Simulation summary

zirconium sulfide (ZrS) (P4/nmm), La<sub>Zr</sub> defect, 1 of 16 replaced; DFT-HSE06; density of states within about 0.4 eV of the Fermi level: 0.455 states/eV per atom